CaBi$_2$S$_3$Br$_2$ [R$\bar{3}$m, rhombohedral] by r2SCAN+rVV10 => density 5.24 g/cm³, energy above competing phases 28 meV/atom, cohesive energy 3.55 eV/atom
OsVF$_6$ [P$\bar{1}$, triclinic] by r2SCAN+U => density 5.83 g/cm³
AgCo$_3$CrS$_5$ [R3m, rhombohedral] by DFT-r2SCAN => density 4.41 g/cm³, cohesive energy 4.11 eV/atom
Cs2CdO2 [I4/mmm] by DFT-r2SCAN => density 4.81 g/cm³, energy above competing phases 39 meV/atom, cohesive energy 2.82 eV/atom
Gd2OsB6 [Pbam] by DFT-r2SCAN => density 9.60 g/cm³, energy above competing phases -37 meV/atom, cohesive energy 6.57 eV/atom, states at Fermi level 0.05 per eV per atom
IrNb$_3$S$_6$ [P6$_3$22, hexagonal] by DFT-r2SCAN => density 6.36 g/cm³, energy above competing phases 29 meV/atom, cohesive energy 5.54 eV/atom, states at Fermi level 0.24 per eV per atom
CoAs2 [P21/c] by DFT-r2SCAN => density 7.54 g/cm³, energy above competing phases -24 meV/atom, cohesive energy 3.77 eV/atom; vs expt.: density 7.479 g/cm³ (deformed marcasite, 299 K)
Zr3Rh2IrBi3 [#44] by r2SCAN+rVV10 => density 10.98 g/cm³, energy above competing phases 0 meV/atom, cohesive energy 5.80 eV/atom
ThTe$_2$I$_2$ [C2/m, monoclinic] by r2SCAN+rVV10 => density 6.14 g/cm³, energy above competing phases -10 meV/atom, cohesive energy 4.02 eV/atom
K$_4$MgAs$_2$ [P$\bar{4}$m2, tetragonal] by DFT-PBE => density 2.52 g/cm³, energy above competing phases 290 meV/atom, cohesive energy 1.76 eV/atom, states at Fermi level 0.04 per eV per atom
YMo$_2$Ga$_4$ [I4/mmm, tetragonal] by DFT-r2SCAN => density 7.92 g/cm³, energy above competing phases 30 meV/atom, cohesive energy 4.22 eV/atom, states at Fermi level 0.45 per eV per atom
NaOCN [P213] by DFT-PBE => density 1.46 g/cm³, cohesive energy 5.23 eV/atom
AcMnGe [Pnma, orthorhombic] by DFT-r2SCAN => density 7.69 g/cm³, energy above competing phases 70 meV/atom, cohesive energy 4.08 eV/atom, states at Fermi level 0.56 per eV per atom
Ba$_3$La$_2$Ge$_3$ [P6$_3$/mcm, hexagonal] by DFT-r2SCAN => density 5.34 g/cm³, energy above competing phases 148 meV/atom, cohesive energy 3.84 eV/atom, states at Fermi level 0.16 per eV per atom
CaYFe$_3$O$_8$ [P1, triclinic] by DFT-r2SCAN => density 4.58 g/cm³, energy above competing phases 45 meV/atom, cohesive energy 5.55 eV/atom
KBa$_2$Cu$_3$As$_3$ [P$\bar{6}$2m, hexagonal] by DFT-PBE => density 5.32 g/cm³, energy above competing phases 6 meV/atom, cohesive energy 3.29 eV/atom, states at Fermi level 0.21 per eV per atom
Rh$_2$TeBr$_4$Cl [P$\bar{1}$, triclinic] by r2SCAN+D4 => density 5.69 g/cm³
ordered Na$_{0.5}$Li$_{0.5}$BO$_2$ [P2$_1$/c, monoclinic] by r2SCAN+rVV10 => density 2.51 g/cm³, energy above competing phases 36 meV/atom, cohesive energy 5.84 eV/atom
CaTa$_2$O$_6$ [Pmc2$_1$, orthorhombic] by DFT-r2SCAN => density 7.11 g/cm³, energy above competing phases 28 meV/atom, cohesive energy 7.16 eV/atom
Tl2AgGaF6 [#148] by r2SCAN+rVV10 => density 7.51 g/cm³, energy above competing phases -19 meV/atom, cohesive energy 3.87 eV/atom
Mg$_2$(OH)$_3$Cl [R$\bar{3}$m, rhombohedral] by DFT-PBE => density 2.20 g/cm³, energy above competing phases -49 meV/atom, cohesive energy 4.09 eV/atom
CaLa2Si2 [P4/mbm] by r2SCAN+rVV10 => density 4.53 g/cm³, cohesive energy 4.82 eV/atom, states at Fermi level 0.346 per eV per atom
Bi$_3$Al$_2$Te$_3$I$_2$Br$_7$ [Cm, monoclinic] by r2SCAN+D4 => density 4.93 g/cm³, energy above competing phases 23 meV/atom
SrF$_2$ [Pnma, orthorhombic] by DFT-r2SCAN => density 4.74 g/cm³, energy above competing phases 27 meV/atom, cohesive energy 5.40 eV/atom; vs expt.: SrF2 (fluorite, Fm-3m): density 4.277 g/cm³ (from X-ray cell), cohesive energy 5.29 eV per atom
Hf$_2$TaWTe$_2$ [P4mm, tetragonal] by DFT-PBE => density 11.52 g/cm³, energy above competing phases 94 meV/atom, cohesive energy 6.08 eV/atom, states at Fermi level 0.46 per eV per atom
ordered Hf$_{0.5}$Zr$_{1.5}$Ni [Fmm2, orthorhombic] by DFT-r2SCAN => density 8.68 g/cm³, energy above competing phases 11 meV/atom, cohesive energy 5.76 eV/atom, states at Fermi level 0.86 per eV per atom
NaCaCl$_3$ [Cmcm, orthorhombic] by DFT-PBEsol => density 2.13 g/cm³
Rb$_2$LiCuCl$_6$ [Pnnm, orthorhombic] by r2SCAN+rVV10 => density 3.14 g/cm³, energy above competing phases -3 meV/atom, cohesive energy 3.17 eV/atom
K$_2$HgSnSe$_4$ [I$\bar{4}$2m, tetragonal] by r2SCAN+rVV10 => density 5.28 g/cm³, energy above competing phases -26 meV/atom, cohesive energy 2.99 eV/atom; vs expt.: K2HgSnSe4 (tetragonal): density 5.237 g/cm³ (X-ray density)
greigite (Fe$_3$S$_4$) [Fd$\bar{3}$m, cubic] by r2SCAN+rVV10 => density 4.11 g/cm³, energy above competing phases -4 meV/atom, cohesive energy 4.42 eV/atom, states at Fermi level 0.60 per eV per atom; vs expt.: density 4.079 g/cm³ (greigite, X-ray)
Cr$_2$F$_5$ [P$\bar{1}$, triclinic] by DFT-r2SCAN => density 3.89 g/cm³, energy above competing phases 64 meV/atom, cohesive energy 4.52 eV/atom
Na$_3$Ru$_4$P$_4$ [I4/mmm, tetragonal] by DFT-r2SCAN => density 5.46 g/cm³, cohesive energy 4.51 eV/atom, states at Fermi level 0.26 per eV per atom